Simulation summary

## Ta2AlC MAX phase, (0001)-oriented surface
learned potential, on a structure that it relaxed and DFT didn't results
hydrogen adsorption energy predicted by a machine-learning interatomic potential on a structure optimised by the potential rather than by DFT: -1.21 eV
oxygen adsorption energy predicted by a machine-learning interatomic potential on a structure optimised by the potential rather than by DFT: -2.59 eV
ΔΔE_ads(H − O) with both relaxation and energies from a machine-learning interatomic potential and no DFT relaxation: 1.38 eV

## Nb5Se4 (I4/m, No. 87), (110)-oriented surface
learned potential, on a structure that it relaxed and DFT didn't results
hydrogen adsorption energy predicted by a machine-learning interatomic potential on a structure optimised by the potential rather than by DFT: 0.18 eV

## MgPd2Sn2 (Pmmn, No. 59), (010)-oriented surface
learned potential, on a structure that it relaxed and DFT didn't results
hydrogen adsorption energy predicted by a machine-learning interatomic potential on a structure optimised by the potential rather than by DFT: -0.28 eV